First-principles data

Crystal; Space group; System; Method; Remark; Result
(100) tetragonal Zr2AuGe2 surface; P4/mbm, #127; 6.8 Å slab; MS1; -; work function 3.37 eV
SrPb4Se2S3; Immm; -; LDA; -; theoretical band gap 0.93 eV
monoclinic Ga3Al2N4P; Cm, #8; substitutional lead impurity at the gallium site (PbGa) (next to 4 N), 1/9 substitution; GGA-PBEsol; -; density of states within about 0.4 eV of the Fermi level 0.118 states/eV per atom
rhombohedral Ti2Zr2MoC5; R3m, #160; neutral zirconium-on-molybdenum antisite (ZrMo), 40 atoms per supercell, pure elements as reference; GGA-PBEsol; -; formation energy -1.58 eV
monoclinic NbWS2Se2; C2/m, #12; isolated sheet, 2-layer stack; HSE06+D3(BJ); -; theoretical band gap 0.00 eV
hexagonal Ti3AuN2; P63/mmc, #194; neutral gold vacancy defect (VAu), calculated in a cell of 48 atoms; r²SCAN+SOC; -; density of states within about 0.4 eV of the Fermi level 0.560 states/eV per atom
tetragonal Ni4S; P-421c, #114; -; r²SCAN; -; volume 10.9 Å³ per atom
(110) tetragonal Sc3Ru2Co surface; P4/mmm, #123; 8.9 Å slab; r²SCAN; -; surface energy 2.08 J/m²
(110) tetragonal AgZn2Ga surface; P4/mmm, #123; 7.2 Å slab; r²SCAN; -; "mean distance to the nearest neighbour 2.700 Å; distance between the film's outermost nuclei 5.034 Å; shortest distance between two atoms 2.655 Å"
orthorhombic UWB4; Cmmm, #65; neutral boron vacancy defect (VB) (site 1 of 3), calculated in a cell of 24 atoms; OFR2; -; "density of states within about 0.4 eV of the Fermi level 0.783 states/eV per atom; spin polarisation near the Fermi level 19.02 %; largest spin moment on one atom 1.004 μB"
triclinic K2Sb2STeSe2; P1, #1; -; HSE; -; volume 35.1 Å³ per atom
(100) monoclinic Ag3Al surface; C2/m, #12; 6.0 Å slab; EAM (force field); -; surface energy 0.99 J/m²
monoclinic SiSn; P2/m, #10; neutral silicon vacancy defect (VSi) (site 3 of 3), calculated in a cell of 24 atoms; r²SCAN; -; "mean outward shift of the defect site's first shell of neighbours -0.498 Å; largest shift of a host atom 2.435 Å"
(110) tetragonal Ti4AgZn surface; P4/mmm, #123; 8.3 Å slab; BEEF-vdW; doubtful: it includes the strain energy of another functional's geometry; surface energy 1.94 J/m²
rhombohedral TiZn6; R-3m, #166; neutral zinc vacancy defect (VZn) (next to 1 Ti and 10 Zn), calculated in a cell of 28 atoms; LDA; -; density of states within about 0.4 eV of the Fermi level 0.435 states/eV per atom
rhombohedral Zn7Se5Te2; R3m, #160; neutral lithium at an interstitial site (Li_i), 42 atoms per supercell, pure elements as reference; vdW-DF-C09; doubtful: it includes the strain energy of another functional's geometry; formation energy 0.27 eV
tetragonal Pd5HgSe; P4/mmm, #123; neutral palladium vacancy defect (VPd) (12-fold site), 28 atoms per supercell, pure elements as reference; r²SCAN; -; formation energy 1.14 eV
(010) orthorhombic CsTlCu2Cl4 surface; I222, #23; 4.0 Å slab; vdW-DF2; -; electron affinity 2.99 eV
Ca2Ga3Al; Cm; (010) surface, 6.7 Å film; r²SCAN; -; work function 3.81 eV
Ti5Zn4Al; P4/mmm; (110) surface, 7.9 Å film; r²SCAN; doubtful; work function 3.87 eV
orthorhombic CsGaP; Immm, #71; -; GGA-PBEsol; -; volume 31.6 Å³ per atom
WMoSe2Te2; -; isolated sheet; LDA; -; ionization potential 5.23 eV
La2C2O; -; slab cut parallel to the (010) plane, ~9 Å thick, indexed on the ordered crystal's axes, outermost C replaced by B; BLYP; -; density of states within about 0.2 eV of the Fermi level 0.330 states/eV per atom
(010) monoclinic Ag2CdSiSSe3 surface; Cm, #8; 8.2 Å slab; HISS; -; ionization potential 6.66 eV